{"formula": "TiTaPt2Si4", "sg": "No. 10", "xc": "DFT (r2SCAN)", "density of states within about 0.2 eV of the Fermi energy [states/eV per atom]": 0.386}
{"formula": "KGaSiO4", "sg": "No. 173", "xc": "MACE-MPA-0+D3(BJ) (machine-learned potential)", "formation energy per atom [eV per atom]": -2.55}
{"formula": "ZrGe2SiO8", "sg": "No. 65", "xc": "DFT (PBEsol)", "lowest q = 0 optical phonon frequency ν_opt (minus sign if imaginary) [1/cm]": -66.99, "average high-frequency dielectric constant": 4.535, "zero-frequency electronic refractive index (directional average)": 2.130}
{"formula": "LaOBiS2", "sg": "P4/nmm", "case": "+1.5% uniaxial strain along [110], other dimensions held", "xc": "PET-MAD-S 1.6+D3(BJ) (machine-learned potential)", "E(ε) − E(0) [meV/atom]": 2.391, "applied uniaxial stress (σ > 0 for tension) [GPa]": 2.236}